Formula & Space group & Functional & Remark & Excess enthalpy over a mechanical mixture of P-4m2 Co4Fe3Ni and P-4m2 Co4Ru3Ni [meV atom⁻¹] \\
\hline
Co8FeRu5Ni2 & I-42m & r2SCAN & doubtful & 13.73 \\